{"formula": "copper (Cu)", "sg": "Fm-3m, #225", "case": "Mn at a substitutional site, 12.5% Mn doping", "xc": "DFT (r2SCAN)", "a-axis length [Å]": 3.629, "average distance from the dopant site to its 12 nearest neighbors [Å]": 2.566, "change in cell volume per atom [%]": 4.214}